Calculated properties

Formula  Space group  Functional  Cohesive energy of the solid [eV/atom]  observed
BaAsH  P21/m  AFQMC  3.264  -
CaZnSe2  R-3m  AFQMC  3.484  -
Cs2H2TeSe  P1  AFQMC  2.635  -
BiSO  I4/mmm  AFQMC  3.689  -
cubic perovskite caesium magnesium chloride  Pm-3m  AFQMC  3.600  -
KHO  Cmc21  AFQMC  3.453  KHO (P21/m): cohesive energy = 980.82 kJ/mol, or 3.3885 eV per atom (298 K)
magnesium telluride  Cmc21  AFQMC  3.058  MgTe (phase not stated): cohesive energy = 571 kJ/mol (heats of formation)
Sr2BeN2  I4/mmm  AFQMC  4.242  -
BeCdSe2  C2  AFQMC  3.252  -
LiBiSSe  R3m  AFQMC  3.305  -
NaBaOH  P4/nmm  AFQMC  3.469  -
Mg2BN2Br  C2/c  AFQMC  4.668  -
Al6AsN5  P31m  AFQMC  5.357  -
AsSeCl  C2/m  AFQMC  2.679  -
PNS  I212121  AFQMC  3.927  -
rubidium iodate  R3m  AFQMC  3.099  -
Zn2C3  C2/m  AFQMC  4.463  -
SnGeSe4  I-4  AFQMC  3.314  -
NaAgF2  C2/m  AFQMC  3.438  -
ordered Cs0.5K0.5HO  P1  AFQMC  3.401  -
mercuric silicofluoride  R-3  AFQMC  4.024  -
AsNO  Cc  AFQMC  3.781  -
beryllium silicon nitride  I-42d  AFQMC  5.889  -
sodium metaantimonite  C2/c  AFQMC  3.964  -
InAl2P2Sb  Imm2  AFQMC  3.722  -
Li3HF2  P-3m1  AFQMC  3.787  -
Li2AgAsS4  I-42m  AFQMC  3.371  -
Sr2H4Se3S  Cm  AFQMC  3.309  -
zinc-blende burnt lime  -  AFQMC  5.224  CaO (Fm-3m): cohesive energy = 5.5 eV per atom (from formation heats)
Ca2NH  P-3m1  AFQMC  3.451  -
AgCNTe  Cm  AFQMC  4.003  -
AsS2  C2/m  AFQMC  3.052  -